Computed values

| compound | case | method | remark | total IR intensity of their stretching modes before the reaction step (electric field normal to the surface) [km/mol] |
|---|---|---|---|---|
| amorphous SiO2 with 4.1 OH/nm² | those unreacted O-H bonds that were held in place (2 per cell) around the step O-H* + O-Ru(EtCp)* → (O)2Ru* + EtCpH (earlier: Ru(EtCp)(dmpd) binds at O-H and loses dmpd as Hdmpd; dmpd = 2,4-dimethylpentadienyl), 1.5 nm² cell | finite-field PBEsol | not checked against measurements; one small patch, and a learned potential made the glass; each bond is taken as a local mode | 45 |